DFT results

crystal & case & theory & mean Si–oxo bond distance [Å] & mean Si–O(hydroxido) bond length [Å] & average number of HBs donated to the outer solvating waters & average number of hydrogen bonds accepted from outer-sphere water molecules \\
\hline
[SiO(OH)$_3$]⁻(aq) & tetrahedral coordination, spin singlet & B3LYP-D4/C-PCM with 12 explicit outer waters & 1.595 & 1.655 & 3 & 6 \\